Computed values

[r²SCAN] bismuth iridium oxide (BiIrO4) in No. 14, V_O^0, oxygen chemical potential at its upper limit: defect formation energy = 1.9 eV
[r2SCAN+rVV10] S3Sr5Te2 in No. 166, V_S^0, sulfur chemical potential at its upper limit: defect formation energy = 5.4 eV
[HSE] wolframite InO4Ta in No. 13, V_O^0, oxygen chemical potential at its upper limit: defect formation energy = 4.9 eV
[r²SCAN] calcium yttrium sulfide (Ca3Y2S6) in No. 12, V_S^0, sulfur chemical potential at its upper limit: defect formation energy = 5.2 eV
[r2SCAN+rVV10] As2Ca6Cd2S5 in No. 166, V_S^0, sulfur chemical potential at its upper limit: defect formation energy = 5.4 eV
[r²SCAN] silver cadmium oxide (Ag15Cd4O20) in No. 146, V_O^0, oxygen chemical potential at its upper limit: defect formation energy = 0.5 eV
[r²SCAN] CaIrAs in Pnma, neutral Ca vacancy, Ca-rich: defect formation energy = 2.7 eV
[HSE06+D3] silver zinc tin telluride (Ag2ZnSnTe4) in No. 82, V_Te^0, tellurium chemical potential at its upper limit: defect formation energy = 1.9 eV
[r2SCAN+rVV10] AsK3S22SbSm5Sr16 in No. 8, V_S^0, sulfur chemical potential at its upper limit: defect formation energy = 5.2 eV
[r2SCAN+rVV10] platinum indium phosphide (Pt3In2P2) in No. 166, V_In^0, indium chemical potential at its upper limit: defect formation energy = 2.2 eV
[r²SCAN] iron aluminum silicide (Fe3Al2Si4) in No. 63, V_Al^0, aluminum chemical potential at its upper limit: defect formation energy = 1.2 eV
[r²SCAN] Al16AsP15 in No. 10, V_Al^0, aluminum chemical potential at its upper limit: defect formation energy = 1.9 eV
[r²SCAN] CuI2LaO in No. 11, V_Cu^0, copper chemical potential at its upper limit: defect formation energy = -0.1 eV
[r²SCAN] cobalt aluminum nitride (CoAl32N31) in No. 215, V_N^0, nitrogen chemical potential at its upper limit: defect formation energy = 2.8 eV
[r²SCAN] neodymium iridium oxide (Nd2Ir2O7) in No. 4, V_O^0, oxygen chemical potential at its upper limit: defect formation energy = 2.7 eV
[r²SCAN] lithium hafnium nitride (Li8Hf7N12) in No. 12, V_N^0, nitrogen chemical potential at its upper limit: defect formation energy = 3.9 eV
[r2SCAN+rVV10] SrPbS2 in I41/amd, neutral S vacancy, S-rich: defect formation energy = 3.7 eV
[r²SCAN] lead ruthenium oxide (Pb3Ru3O10) in No. 44, V_O^0, oxygen chemical potential at its upper limit: defect formation energy = 0.4 eV
[r2SCAN+rVV10] As18H16S22 in No. 2, V_As^0, arsenic chemical potential at its upper limit: defect formation energy = 0.8 eV
[r2SCAN+rVV10] Sb2Sr10Te7 in No. 63, V_Te^0, tellurium chemical potential at its upper limit: defect formation energy = 4.5 eV
[r2SCAN+rVV10] CuIn5S4Se4 in No. 216, V_In^0, indium chemical potential at its upper limit: defect formation energy = 3.0 eV
[r²SCAN] AlB12C6N10 in Amm2, neutral N vacancy, N-rich: defect formation energy = 7.1 eV
[r²SCAN] Ti7MoN8 in P4/mmm, neutral N vacancy, N-rich: defect formation energy = -0.5 eV
[r2SCAN+U] HfVO3 in R-3, neutral V vacancy, V-rich: defect formation energy = 2.0 eV